{"compound": "GeNi3Se4", "space_group": "Amm2, No. 38", "method": "r2SCAN meta-GGA", "density of states within about 0.4 eV of the Fermi level [states/eV per atom]": 0.792}
{"compound": "Cr2GeMnSe6", "space_group": "R3, No. 146", "system": "neutral Cr self-interstitial (Cr_i), simulation box of 30 atoms", "method": "DFT (PBEsol)", "density of states within about 0.4 eV of the Fermi level [states/eV per atom]": 0.428, "spin polarisation near the Fermi level [%]": 23.40, "net spin moment of the cell [μB]": 31.19, "largest spin moment on one atom [μB]": 3.804}
{"compound": "Pt2SnSr2", "space_group": "P-1, No. 2", "system": "Zr on the Sr site (ZrSr), sublattice concentration 1/12", "method": "vdW-DF-C09", "density of states within about 0.4 eV of the Fermi level [states/eV per atom]": 0.536}
{"compound": "AgAlCu2", "space_group": "P4mm, No. 99", "system": "neutral Cu vacancy (VCu) (8-fold site), simulation box of 32 atoms", "method": "HSE06 hybrid DFT", "density of states within about 0.4 eV of the Fermi level [states/eV per atom]": 0.230}
{"compound": "Au4Ba2In3Sb", "space_group": "P-4m2, No. 115", "system": "neutral Ba vacancy (VBa), simulation box of 30 atoms", "method": "rMS-RPBEl", "density of states within about 0.4 eV of the Fermi level [states/eV per atom]": 0.478}
{"compound": "As2Cu2LaSr", "space_group": "P-3m1, No. 164", "system": "neutral Sr-on-La antisite (SrLa), simulation box of 24 atoms", "method": "HISS", "density of states within about 0.4 eV of the Fermi level [states/eV per atom]": 0.258}
{"compound": "Co3Mg3RhTi", "space_group": "I2_12_12_1, No. 24", "method": "MVS", "density of states within about 0.4 eV of the Fermi level [states/eV per atom]": 1.046}
{"compound": "Ba3Mg4Zn4", "space_group": "I-42m, No. 121", "system": "K on the Ba site (KBa), sublattice concentration 1/9", "method": "HSE06 hybrid DFT", "density of states within about 0.4 eV of the Fermi level [states/eV per atom]": 0.692}